Simulation summary

non-polar orthorhombic (Pbcn) Hf0.5Zr0.5O2 with S on 6.25% of the anion sites, stress-free, one quasi-random Hf16Zr16O60S4 cell / HSE06 on r2SCAN+rVV10 geometries (remark: not checked against measurements) / energy of the highest filled state with respect to the polar Pca2_1 phase's, with the anions as the alignment reference: -0.62 eV / conduction band minimum relative to that of the polar Pca21 phase (aligned at the anions): 0.06 eV
Hf0.75Zr0.25O2 + 6.25 at.% Sc (cation basis), orthorhombic Pbca, antipolar, with 1.56% of O sites empty to balance the dopant charge, stress-free, one quasi-random Hf23Zr7Sc2O63 cell / HSE06 on r2SCAN+rVV10 geometries (remark: not checked against measurements) / energy of the highest filled state with respect to the polar Pca2_1 phase's, with the anions as the alignment reference: -0.10 eV / conduction band minimum relative to that of the polar Pca21 phase (aligned at the anions): -0.02 eV
Ge-doped tetragonal Hf0.25Zr0.75O2 (P42/nmc) with 3.12% of the cation sites substituted, stress-free, one quasi-random Zr24Hf7GeO64 cell / HSE06 on r2SCAN+rVV10 geometries (remark: not checked against measurements) / energy of the highest filled state with respect to the polar Pca2_1 phase's, with the anions as the alignment reference: -0.13 eV / conduction band minimum relative to that of the polar Pca21 phase (aligned at the anions): 0.20 eV
Ba/Mo co-doped orthorhombic Pbcn HfO2 with 3.12% Ba and 3.12% Mo on the cation sites, stress-free, one quasi-random Hf30BaMoO64 cell / HSE06 on r2SCAN+rVV10 geometries (remark: not checked against measurements) / energy of the highest filled state with respect to the polar Pca2_1 phase's, with the anions as the alignment reference: -0.41 eV / conduction band minimum relative to that of the polar Pca21 phase (aligned at the anions): 0.31 eV
monoclinic Hf0.5Zr0.5O2, space group P21/c, with Sc on 6.25% and P on 6.25% of cation sites, stress-free, one quasi-random Hf14Zr14Sc2P2O64 cell / HSE06 on r2SCAN+rVV10 geometries (remark: not checked against measurements) / energy of the highest filled state with respect to the polar Pca2_1 phase's, with the anions as the alignment reference: -0.01 eV / conduction band minimum relative to that of the polar Pca21 phase (aligned at the anions): -0.04 eV
La-doped m-HfO2 (P21/c, 12.5% cation substitution, 3.12% of O sites vacant for charge compensation, dopants filling successive cation planes normal to the polar-phase c axis), stress-free, Hf28La4O62 cell / HSE06 on r2SCAN+rVV10 geometries (remark: not checked against measurements; the polar phase is strongly distorted) / energy of the highest filled state with respect to the polar Pca2_1 phase's, with the anions as the alignment reference: -0.10 eV / conduction band minimum relative to that of the polar Pca21 phase (aligned at the anions): 0.22 eV
Ba/Ta co-doped orthorhombic Pbcn Hf0.5Zr0.5O2 with 6.25% Ba and 12.5% Ta on the cation sites, stress-free, one quasi-random Hf13Zr13Ta4Ba2O64 cell / HSE06 on r2SCAN+rVV10 geometries (remark: not checked against measurements) / energy of the highest filled state with respect to the polar Pca2_1 phase's, with the anions as the alignment reference: -0.58 eV / conduction band minimum relative to that of the polar Pca21 phase (aligned at the anions): 0.09 eV
monoclinic (P21/c) HfO2 with Y on 12.5% of the cation sites and compensating vacancies on 3.12% of the O sites, with the dopants filling adjacent cation planes in turn, normal to the polar phase's b axis, stress-free, Hf28Y4O62 cell / HSE06 on r2SCAN+rVV10 geometries (remark: not checked against measurements) / energy of the highest filled state with respect to the polar Pca2_1 phase's, with the anions as the alignment reference: 0.02 eV / conduction band minimum relative to that of the polar Pca21 phase (aligned at the anions): -0.22 eV
monoclinic (P21/c) ZrO2 where Y and Ge occupy 12.5% and 6.25% of the cation sites and compensating vacancies occupy 3.12% of the O sites, stress-free, one quasi-random Zr26Y4Ge2O62 cell / HSE06 on r2SCAN+rVV10 geometries (remark: not checked against measurements; the polar phase is strongly distorted) / energy of the highest filled state with respect to the polar Pca2_1 phase's, with the anions as the alignment reference: -0.07 eV / conduction band minimum relative to that of the polar Pca21 phase (aligned at the anions): -0.37 eV
Gd/F co-doped Hf0.5Zr0.5O2 (antipolar o-phase, Pbca, 12.5% Gd on cation sites, 6.25% F on anion sites), stress-free, one quasi-random Hf14Zr14Gd4O60F4 cell / HSE06 on r2SCAN+rVV10 geometries (remark: not checked against measurements; 4f levels left out) / energy of the highest filled state with respect to the polar Pca2_1 phase's, with the anions as the alignment reference: -0.04 eV / conduction band minimum relative to that of the polar Pca21 phase (aligned at the anions): -0.12 eV
La-doped tetragonal (P42/nmc) Hf0.25Zr0.75O2 with La on 12.5% of cation sites and compensating vacancies on 3.12% of O sites, stress-free, one quasi-random Zr21Hf7La4O62 cell / HSE06 on r2SCAN+rVV10 geometries (remark: not checked against measurements; the polar phase is strongly distorted; the tetragonal cell is distorted, and is tetragonal only on average) / energy of the highest filled state with respect to the polar Pca2_1 phase's, with the anions as the alignment reference: -0.12 eV / conduction band minimum relative to that of the polar Pca21 phase (aligned at the anions): 0.16 eV
antipolar orthorhombic (Pbca) ZrO2 co-doped with 3.12 cat.% Sc and 3.12 cat.% V, stress-free, one quasi-random Zr30ScVO64 cell / HSE06 on r2SCAN+rVV10 geometries (remark: not checked against measurements) / energy of the highest filled state with respect to the polar Pca2_1 phase's, with the anions as the alignment reference: -0.14 eV / conduction band minimum relative to that of the polar Pca21 phase (aligned at the anions): -0.18 eV
monoclinic (P21/c) ZrO2 with Sr on 3.12% of the cation sites and Nb on 6.25% of the cation sites, stress-free, one quasi-random Zr29Nb2SrO64 cell / HSE06 on r2SCAN+rVV10 geometries (remark: not checked against measurements) / energy of the highest filled state with respect to the polar Pca2_1 phase's, with the anions as the alignment reference: -0.03 eV / conduction band minimum relative to that of the polar Pca21 phase (aligned at the anions): -0.02 eV
non-polar orthorhombic (Pbcn) ZrO2 with Ba on 6.25% of the cation sites and Nb on 12.5% of the cation sites, stress-free, one quasi-random Zr26Nb4Ba2O64 cell / HSE06 on r2SCAN+rVV10 geometries (remark: not checked against measurements) / energy of the highest filled state with respect to the polar Pca2_1 phase's, with the anions as the alignment reference: -0.53 eV / conduction band minimum relative to that of the polar Pca21 phase (aligned at the anions): 0.12 eV